Within RPBE, the (0001) surface of Ca2Rh3Si [R-3m] (remark: on (0001), next to Ca and Rh) is found to have a RPBE activation energy for N₂ dissociation from the gas phase of 1.01 eV, a RPBE energy barrier for N₂ dissociation from the molecularly adsorbed state of 1.36 eV and a RPBE energy of the N₂ dissociation transition state relative to the gas-phase molecule and clean surface of 1.01 eV.